hydroxylated (0001) surface of α-Al2O3 at a bridging OH coverage of 15.3 nm⁻², band of the Mo-F stretch of F bonded to Mo (mixed with the bend of OH bonded to two Al; the higher in wavenumber of 2 such; one mode per cell) at the reacting site before the step O-H* + O-MoF5* → (O)2MoF4* + HF (earlier: MoF6 binds at O-H and loses F as HF), 1.4 nm² supercell / PBEsol (remark: not checked against measurements; rough, from few k-points) / IR intensity per cell summed over both in-plane directions 67 km/mol
H-terminated Ge(100)-(2×1) (one H per dimer atom), band of the skeletal bend at N bonded to two C and Ge (mixed with the Ge-N stretch of N bonded to two C and Ge; skeletal bend at Ge bonded to three Ge and N; one mode per cell) at the reacting site after the step Ge-H* + SiMe3(NMe2) → Ge-NMe2* + SiHMe3, 1.3 nm² supercell / PBEsol (remark: not checked against measurements; the product may have lower forms) / absolute IR intensity A per cell (E-field perpendicular to the surface) 1.4 km/mol
amorphous SiO2 with 4.1 OH/nm², band of the O-H stretch of weakly hydrogen-bonded OH bonded to Si (one mode per cell), 1.5 nm² supercell / rev-vdW-DF2 (remark: not checked against measurements; one small patch, and a learned potential made the glass) / absolute IR intensity A per cell (E-field perpendicular to the surface) 7.7 km/mol
Si(110) covered with hydrogen except at the reacting site, band of the scissor of SiH2 bonded to Cl and Si (one mode per cell) at the reacting site after the step SiH2Cl2(g) → SiH2Cl* + Cl* (at two bonded surface atoms (bare Si and bare Si)), 1.3 nm² supercell / r2SCAN+rVV10 (remark: not checked against measurements; this method's intensities are noisy on Si and Ge, and weak ones by twofold or more; the product may have lower forms) / absolute IR intensity A per cell (E-field perpendicular to the surface) 1.3 km/mol
β-Si3N4(0001) with 6.0 NH2 and 6.0 NH per nm², band of the antisymmetric Si-N stretch of N bonded to Hf and two Si (one mode per cell) at the reacting site after the step N-HfCl3* + NH3 → N-HfCl2(NH2)* + HCl (earlier: HfCl4 binds at N-H and loses Cl as HCl), 1.5 nm² cell / PBEsol (remark: not checked against measurements; the product may have lower forms; rough, from few k-points) / IR intensity per cell summed over both in-plane directions 590 km/mol
OH-covered monoclinic HfO2(-111) (2.3 terminal OH nm⁻², 2.3 bridging OH nm⁻²), band of the rock of CH3 bonded to Si (mixed with the bend of OH bonded to two Hf; antisymmetric Si-C stretch of CH3 bonded to Si; the 2nd highest in wavenumber of 3 such; 2 modes per cell) at the reacting site after the step O-H* + SiMe3Cl → O-SiMe3* + HCl, 1.3 nm² supercell / PBEsol (remark: not checked against measurements; the product may have lower forms; rough, from few k-points) / IR intensity per cell summed over both in-plane directions 46 km/mol